{"compound": "Pt2Se3Te", "system": "neutral vacant platinum site (next to 4 Se and 2 Te) in a sheet, 24-atom supercell", "method": "r2SCAN+D3(BJ)", "height between the outermost atoms [Å]": 8.348, "mean outward shift of the defect site's first shell of neighbours [Å]": -0.120, "largest shift of a host atom [Å]": 0.853}
{"compound": "VWSn", "space_group": "I4/mmm, #139", "method": "optB86b-vdW", "density of states within about 0.4 eV of the Fermi level [states/eV per atom]": 0.851}
{"compound": "hcp Co", "space_group": "P63/mmc", "system": "(0001) surface, 13.9 Å film", "method": "LDA (VWN)", "net magnetic moment [μB/atom]": 1.58}
{"compound": "GaAl2N2P", "space_group": "P3m1, #156", "method": "r2SCAN meta-GGA", "density of states within about 0.4 eV of the Fermi level [states/eV per atom]": 0.064}
{"compound": "Nb4W2Mo3", "space_group": "P-3m1, #164", "system": "hafnium substitutional on niobium (14-fold site), on 1 of 16 sublattice sites", "method": "optB88-vdW", "remark": "doubtful: it includes the strain energy of another functional's geometry", "substitution energy [eV]": 0.06}
{"compound": "ZrNi2Ga", "system": "(110) thin film, thickness ≈ 8 Å, In substituted for the outermost Ga", "method": "MVS", "density of states within about 0.2 eV of the Fermi level [states/eV per atom]": 0.621}
{"compound": "VS2H", "space_group": "R3m, #160", "method": "r2SCAN+rVV10", "onset of strong absorption (10 per μm) [eV]": 2.205, "reflectance at 589 nm [%]": 45.25, "refractive index at 589 nm": 5.107, "extinction coefficient at 589 nm": 0.118, "refractive index at 193 nm": 1.056, "extinction coefficient at 193 nm": 2.270}
{"compound": "Sc3Pt2Sn3", "space_group": "P31m, #157", "system": "neutral vacant scandium site, 24-atom supercell, referenced to the pure elements", "method": "BEEF-vdW", "remark": "doubtful: it includes the strain energy of another functional's geometry", "formation energy [eV]": 2.15}
{"compound": "Ga2V2O7", "space_group": "C2/m, #12", "method": "DFT (PBEsol)", "largest spin moment on one atom [μB]": 0.758}
{"compound": "Ti3Mo2Al", "space_group": "P4/mmm, #123", "system": "neutral titanium antisite on the molybdenum site, 24-atom supercell", "method": "r2SCAN+rVV10", "density of states within about 0.4 eV of the Fermi level [states/eV per atom]": 0.933}
{"compound": "Ta4WMo(110) surface", "space_group": "P4/mmm, #123", "system": "6.8 Å thick film", "method": "N12", "work function [eV]": 4.43}
{"compound": "HfZr3", "space_group": "Pmm2, #25", "method": "mBEEF", "density of states within about 0.4 eV of the Fermi level [states/eV per atom]": 1.021}
{"compound": "PdSeO3", "system": "neutral palladium antisite on the selenium site in a sheet, 40-atom supercell, referenced to the pure elements", "method": "r2SCAN meta-GGA", "formation energy [eV]": 3.25}
{"compound": "Ga2Al3PAs4", "space_group": "Imm2, #44", "system": "neutral aluminum antisite on the arsenic site (site 2 of 4), 30-atom supercell, referenced to the pure elements", "method": "r2SCAN+D3(BJ)", "formation energy [eV]": 3.74}
{"compound": "Hf3Zr3Nb2N8", "space_group": "C2/m, #12", "system": "neutral carbon interstitial defect, 48-atom supercell, referenced to the pure elements", "method": "r2SCAN meta-GGA", "formation energy [eV]": 5.98}
{"compound": "Rh3Cu4(110) surface", "space_group": "I4/mmm, #139", "system": "5.7 Å thick film", "method": "DFT-LDA", "work function [eV]": 5.13}
{"compound": "Hf4TiC2N3", "space_group": "Immm", "method": "TM", "remark": "doubtful: it includes the strain energy of another functional's geometry", "formation energy [eV/atom]": -1.57}
{"compound": "V3PO7(11-20) surface", "space_group": "R3m, #160", "system": "4.0 Å thick film", "method": "r2SCAN+D3(BJ)-ATM", "ionization energy [eV]": 4.15}
{"compound": "Zr4C3O", "space_group": "Cmmm", "system": "neutral O vacancy, 32-atom cell", "method": "DFT-LDA", "density of states within about 0.4 eV of the Fermi level [states/eV per atom]": 0.265}
{"compound": "NiAuIn4", "space_group": "P4/mmm, #123", "method": "DFT (PBEsol)", "remark": "without LO-TO splitting", "highest zone-center phonon frequency [cm-1]": 187}
{"compound": "Y2Sc4InN7", "space_group": "C2/m, #12", "system": "neutral vacant yttrium site, 42-atom supercell", "method": "DFT (PBEsol)", "theoretical widest gap near the Fermi level [eV]": 0.974, "theoretical gap between filled and empty levels [eV]": 0.000}
{"compound": "CoSeS", "space_group": "P3m1, #156", "system": "ultrathin sheet, 1 ML", "method": "rVV10", "density of states within about 0.2 eV of the Fermi level [states/eV per atom]": 0.649}
{"compound": "U2RhSi3", "space_group": "P6/mmm, #191", "system": "neutral rhodium antisite on the uranium site (next to 12 Si), 36-atom supercell", "method": "HSE06 hybrid DFT", "density of states within about 0.4 eV of the Fermi level [states/eV per atom]": 0.495, "spin polarisation near the Fermi level [%]": 11.12, "net spin moment of the cell [μB]": 22, "largest spin moment on one atom [μB]": 2.087}
{"compound": "La2PdAgGe2", "space_group": "P-6m2, #187", "method": "HSE06 hybrid DFT", "density of states within about 0.2 eV of the Fermi level [states/eV per atom]": 0.349}
{"compound": "ScZrN2(110) surface", "space_group": "P4/mmm, #123", "system": "6.8 Å thick film", "method": "HSE06 hybrid DFT", "work function [eV]": 1.95}
{"compound": "RhPCl2", "system": "arsenic substitutional on phosphorus in a sheet, on 1 of 9 sublattice sites", "method": "DFT (PBEsol)", "remark": "doubtful", "electron affinity [eV]": 5.04}
{"compound": "Cs2RbAg3As2", "space_group": "R-3m", "method": "OFR2", "hole mass (harmonic mean over directions) [m_e]": 1.046, "energy of mixing from Cs3Ag3As2 and Rb3Ag3As2 in the R-3m structure [meV/atom]": 22.30}
{"compound": "FrAuSe(100) surface", "space_group": "Cmcm, #63", "system": "10.9 Å thick film", "method": "HSE06 hybrid DFT", "theoretical band gap [eV]": 2.27}
{"compound": "Cd3HgS3Te", "space_group": "Pmm2, #25", "system": "phosphorus substitutional on sulfur (site 2 of 3), on 1 of 12 sublattice sites", "method": "HSE06 hybrid DFT", "remark": "doubtful: the k-mesh, or the interpolation on it, may be too coarse", "theoretical widest gap near the Fermi level [eV]": 0.454, "net spin moment of the cell [μB]": 0.995, "largest spin moment on one atom [μB]": 0.184}
{"compound": "SrLa4Se5(110) surface", "space_group": "I4/mmm, #139", "system": "12.1 Å thick film", "method": "vdW-DF3-opt1", "density of states within about 0.2 eV of the Fermi level [states/eV per atom]": 0.574}
{"compound": "Pt7SbS8", "space_group": "P1, #1", "system": "long dopant–dopant distance", "method": "GFN1-xTB (tight binding)", "theoretical gap between filled and empty levels [eV]": 0.000}
{"compound": "TiMo3Te8", "space_group": "Pmm2, #25", "system": "neutral molybdenum antisite on the tellurium site (site 4 of 4), 24-atom supercell, referenced to the pure elements", "method": "HSE06 hybrid DFT", "remark": "doubtful: it includes the strain energy of another functional's geometry", "formation energy [eV]": 4.35}